Computed values

Calculations on rhombohedral PtTa (space group No. 166) with EAM (force field) yield an energy per atom referenced to the P4/mmm structure of -14.49 meV atom⁻¹. With DFT (PBEsol), we obtain for rhombohedral ordered Sr0.5Ca0.5Te (space group No. 160) an energy per atom referenced to the P4/mmm structure of 50.57 meV atom⁻¹. With DFT (r2SCAN), we obtain for orthorhombic GaTi (space group No. 62) an energy per atom referenced to the P4/mmm structure of 54.72 meV atom⁻¹.